{"formula": "amorphous HfO2 film on amorphous Al2O3", "case": "O atom (bonded to 2 Al at 1.78 to 1.79 Å and 1 Hf at 2.04 Å; 3.3 Å from the defect's centre; 1.0 Å into the amorphous Al2O3 from the interface) at interstitial H (charge +1; 0.6 Å into the amorphous HfO2 from the interface) in a stack", "xc": "PBEsol ΔSCF on HSE06 geometries", "remark": "atoms' shifts narrowly missed their lab check; one small model of the interface; includes a wider rearrangement of the stack", "core-level O 1s binding-energy shift (relative to the same atom without the defect) [eV]": 0.12, "initial-state part of the O 1s shift (relative to the same atom without the defect) [eV]": 0.14, "final-state (screening) part of the O 1s shift (relative to the same atom without the defect) [eV]": -0.02}
{"formula": "AlN(0001), with three F for every four top Al atoms", "case": "surface Al atom (bonded to F and 3 N; 1.7 Å below the adsorbate-free surface's top heavy atom) beside intact adsorbed GaMe3, coverage 1.00 per nm²", "xc": "HSE06 ΔSCF on r2SCAN+rVV10 geometries", "remark": "its lab check passed, but had no case like this; the slab has an unscreened polarization field; the slab's own field lowers the top's lines by roughly 0.55 eV against the substrate's; its calibration, in a metal, may not carry over; at best metastable, as a reacted form is lower; a bond of the surface opens", "core-level Al 2p3/2 binding energy (from the vacuum level of the adsorbate-free surface, calibrated to one measured line) [eV]": 79.61}